Calculated properties

[OFR2] SnSi7C3Ge5 in R3m, sheared by +2.25% between the [1-100] and [11-20] axes: computed Eg = 0.00 eV
[Stillinger-Weber (force field)] cubic GaN, +1.6% uniaxial deformation along [110]: E(ε) − E(0) = 2.552 meV atom⁻¹, uniaxial stress (+ tensile, − compressive) = 4.462 GPa
[PBE0] RbMg4Sb3 in P4/mmm: polycrystalline shear modulus in the Voigt-Reuss-Hill approximation = 11.82 GPa, Hill Young's modulus EH = 30.19 GPa, C11 = 63.39 GPa, C12 = 9.08 GPa, C13 = 8.58 GPa, C33 = 32.90 GPa
[HSE12+SOC] PtAg3 in P63/mmc, initialized in the P63/mmc phase: DOS within ~0.2 eV of EF = 0.249 states/eV per atom, relative total energy (I4/mmm phase taken as zero) = 138.6 meV atom⁻¹
[rVV10] C2Cl4N3Sb in Cmcm: lowest optical-branch frequency at the BZ center (negative for an imaginary mode) = -79.88 cm⁻¹
[r²SCAN] Li4RhO4 in I4/m: cell volume per atom = 10.4 Å³ per atom
[GGA-PBEsol] Ba2Ag2S2Se in C2/m: bulk modulus K = 45 GPa
[SevenNet-0 (machine-learned potential)] zinc-blende BeS in F-43m, -1.5% biaxial strain parallel to (111): cell volume per atom = 14.2 Å³ per atom